With r2SCAN, we obtain for orthorhombic Ga4 Pd2 Y1 (space group Pnma, No. 62) an average Bader charge of Y of 1.66 e, an average Bader charge of Pd of -1.06 e and an average Bader charge of Ga of 0.12 e.
With r2SCAN, we obtain for Ca2PdZn (space group P4/mmm) an average Bader charge of Ca of 1.31 e, an average Bader charge of Pd of -1.53 e and an average Bader charge of Zn of -1.08 e.
Calculations on huntite-type GdGa3(BO3)4 with r2SCAN yield an average Bader charge of Gd of 2.26 e, an average Bader charge of Ga of 2.09 e, an average Bader charge of B of 2.43 e and an average Bader charge of O of -1.52 e.
With r2SCAN+U, we obtain for triclinic Co9 Li3 O16 (space group P1, No. 1) an average Bader charge of Li of 0.90 e, an average Bader charge of Co of 1.55 e and an average Bader charge of O of -1.04 e.
With r2SCAN, we obtain for KVO2(IO3)2 (space group P21/c) an average Bader charge of K of 0.91 e, an average Bader charge of V of 2.26 e, an average Bader charge of I of 2.70 e and an average Bader charge of O of -1.07 e.
With r2SCAN, we obtain for monoclinic Pd1 S1 Te1 (space group C2/m, No. 12) an average Bader charge of Pd of 0.08 e, an average Bader charge of Te of 0.18 e and an average Bader charge of S of -0.26 e.
Calculations on Ca2MgCu4 (space group I4/mcm) with r2SCAN yield an average Bader charge of Ca of 1.33 e, an average Bader charge of Mg of 1.39 e and an average Bader charge of Cu of -1.02 e.
Calculations on tetragonal Ba2 Ge4 Mg3 Zn1 (space group P-4m2, No. 115) with r2SCAN yield an average Bader charge of Ba of 1.20 e, an average Bader charge of Mg of 1.50 e, an average Bader charge of Zn of 0.07 e and an average Bader charge of Ge of -1.74 e.